Calculated properties

compound & symmetry & system & method & remark & emission maximum assuming radiative hole capture by a center of charge -2 [eV] \\
\hline
Zn4SeS3 & P-43m, cubic & C-for-Se substitution, an ordered alloy & r2SCAN with HSE06 band edges & such peaks were too low in GaN & 1.30 \\